Calculated properties

RPBE predicts that AlN (aluminum nitride) [No. 187] has a ΔE relative to the WZ phase of 815.5 meV atom⁻¹.